First-principles data

rev-vdW-DF2//r2SCAN+rVV10 run on bare Ru(0001) surface, reaction RuCp2 → C10H9Ru* + H* (by C-H scission; RuCp2 = bis(cyclopentadienyl)ruthenium) at a full inhibitor layer of (dimethylamino)trimethylsilane (bound by SiMe3(NMe2) → SiC5H14N* + ½ H2; 1.9 per nm²), supercell area of 1.57 nm² (remark: not checked against measurements; the inhibitors move aside, over an unknown barrier) finished: reaction energy from the separated reactants to the adsorbed products = -0.85 eV
r2SCAN+rVV10 run on Pca2_1 Hf₀.₅Zr₀.₅O₂ (011) slab in vacuum (8 cation layers), polar axis: c, ordering: alternate Hf/Zr planes, surface substitution: O → 2 F, count on each face: 3 per 37 Å² cell (remark: not checked against measurements) finished: interplanar spacing of cation planes 7 and 8, indexed from the surface the polarization points toward = 1.864 Å
DFT-HSE06 run on beta-gallium oxide (space group C2/m, #12), Ga vacancy next to Ge on the Ga site, charge -1, spin 1/2, on the Ga site with 4 O at a mean 1.84 Å and the Ga site with 4 O at a mean 1.84 Å, about Cs symmetry, nucleus: Ga with 4 O at 1.83 to 1.87 Å, 4.14 Å from the atom with the most spin, mean of 2 alike (remark: this charge is never the stable one; the isotropic part lacks core polarization) finished: A_iso(⁶⁹Ga) = -5.52 MHz, Ga-69 dipolar hyperfine constant A_dip (A∥ = A_iso + 2A_dip) = 0.73 MHz
ωB97M(2)//PBE0-D3(BJ) run on gas-phase reaction TiI4 → TiI3 + I finished: bond dissociation enthalpy at 298 K = 263.1 kJ mol⁻¹
harmonic transition-state theory on optB88-vdW//rev-vdW-DF2 run on MoCl₅* + Si* -> MoCl₄* + SiCl* step on the Si-terminated tetragonal MoSi₂(112) slab (remark: the same calculation in rev-vdW-DF2 missed its lab check on barriers; the surface itself rearranges; a lower path, on which other bonds change too, may exist; further bonds break past the saddle) finished: log10 of the forward rate constant in s⁻¹ at 200 °C, per site at unit coverages = 5.2, log10 of the forward rate constant in s⁻¹ at 300 °C, per site at unit coverages = 6.6, log10 of the forward rate constant in s⁻¹ at 400 °C, per site at unit coverages = 7.6, log10 of the reverse rate constant in s⁻¹ at 300 °C, per site at unit coverages = 5.9
LAK on r2SCAN geometries run on InGaZnO₄ in the amorphous phase, O atom (neighbours Zn at 1.85 Å (which has 4 O), Zn at 1.98 Å (4 O), Zn at 2.00 Å (4 O), In at 2.26 Å (6 O); 2.45 Å from the defect) at interstitial H (charge 0; as H on metal; nearest metals Zn at 1.8 Å, Zn at 2.4 Å, Ga at 2.4 Å, In at 2.5 Å and In at 2.9 Å) (remark: a learned potential made the glass; this form is never the stable one in HSE06) finished: spin-up minus spin-down s-electron count in the atomic PAW sphere = 0.003 electrons, n_p↑ − n_p↓ within the atomic PAW sphere = 0.088 electrons
r2SCAN on r2SCAN+rVV10 geometries run on OSG (SiCOH) with two methyl groups per three Si atoms (modeled as Si₂₇C₁₈O₄₅H₅₄), one Xe atom, diffusion bottleneck in a single cell, its center 2.39 Å from the closest atom of the guest-free glass, closest contact d(Xe–H) = 2.91 Å (remark: not checked against measurements; the glass is a bond-switching model) finished: energy barrier for permeation from the gas phase to the highest saddle point on the most favourable path through the glass = 0.76 eV, diffusion energy barrier ΔE_diff (top of the easiest pathway through the glass, with the lowest-energy site as zero) = 0.66 eV
DD-PBE0 run on Cl-doped amorphous In-Zn-O (one Cl_O, In:Zn = 1:1), mean across sites (remark: a learned potential made the glass; not checked against measurements; some sites trap no further electrons; some of its traps are shallow in r2SCAN, and may ionise in a larger cell) finished: transition level ε(−1/+1) measured down from the CBM = -0.75 eV
r2SCAN+rVV10 run on Si(100)(2×1)-H, one H atop each dimer atom, etch step (*Ge)2(*GeH)SiF + HF(g) + H2O(g) → (*Ge)(*GeH)SiF2 + *GeH + H2O(g) (HF breaking the Si-Ge back bond, with H2O as the proton's relay; Ge in place of three of the site's Si neighbours), cell area 1.18 nm² (remark: this method missed its lab check on barriers; a higher saddle may lie on the way; the saddle covers only a later part of the step; the saddle covers only part of the step) finished: reverse barrier height referenced to the adsorbed products = 1.24 eV
TASK run on O vacancy with added H near the Si₄O₅N₂/Si(001) interface, 0.3 angstroms inside the Si₄O₅N₂ (amorphous) from interface 1 (remark: one site in one model; the same calculation in HSE06 missed its lab check) finished: trap energy E_T − E_V for the +1/0 transition, referenced to the Si valence band = 0.50 eV
r2SCAN ΔSCF on r2SCAN+rVV10 geometries run on amorphous SiO₂ with a surface OH density of 4.1 nm⁻², C atom (in C12H33HfN4; bonded to 3 H and C; C-C 1.53 Å; one of 3 alike) of reacted Hf(NEtMe)4 (turned into C12H33HfN4 (with H from the slab, on O)), 0.69 nm⁻² coverage (remark: not checked against measurements; one small patch, and a learned potential made the glass; the surface is metastable, as it has a lower form; other products may be lower) finished: C 1s XPS chemical shift with respect to C bonded to 3 H and one C in gaseous tetrakis(ethylmethylamido)hafnium = -0.60 eV, initial-state part of the C 1s shift (relative to C bonded to 3 H and C in gaseous Hf(NEtMe)4) = -0.05 eV, final-state (screening) part of the C 1s shift (relative to C bonded to 3 H and C in gaseous Hf(NEtMe)4) = -0.55 eV
PBE0-D3(BJ) run on gaseous [CuCl]2 finished: Cu-Cl bond length (central atom to ligand) = 2.232 Å, intrinsic atomic orbital (IAO) charge of the central Cu atom = 0.60 e, net Bader charge on the Cu center = 0.58 e, intramolecular distance between the two central atoms = 2.357 Å
ωB97M-V//ωB97X-D3(BJ) run on ligand-exchange intermediate for RhCl(CO)₂(g) + Zn(C₂H₅)₂(g) → Rh(C₂H₅)(CO)₂(g) + Zn(C₂H₅)Cl(g), total spin 0, having both the existing and the new bonds (remark: not checked against measurements) finished: enthalpy change from the free reactants at 298 K = -160.0 kJ mol⁻¹
DD-PBE0 run on F-doped amorphous In-Zn-O (one F_O, In:Zn = 1:3), O site originally coordinated by three Zn at 1.97, 1.99 and 2.06 Å and one In at 2.22 Å (remark: a learned potential made the glass; not checked against measurements; one site in one model) finished: transition level ε(−1/+1) measured down from the CBM = -1.52 eV
DFT-r2SCAN run on amorphous Ti₄₇N₃₃O₂₀ with one Ti atom replaced by Cu, mean value over the sites sampled (remark: a learned potential made the glass) finished: Bader effective charge of Cu, positive for electron loss = 0.36 e, V_B(Cu) = 11.7 Å3, Cu magnetic moment = 0.0 μ_B, nearest-neighbour distance from Cu = 1.96 Å
r2SCAN+rVV10 run on anatase polymorph of TiO₂ doped substitutionally with 1 Sr (for Ti) and interstitially with 2 H per 16 formula units, lowest in energy of the arrangements tried, cell shape and volume relaxed (remark: this method missed its lab check; the rutile cell can't hold a distortion that may lower it; these methods wrongly put other TiO2 phases below rutile) finished: energy relative to rutile = -19.5 meV per formula unit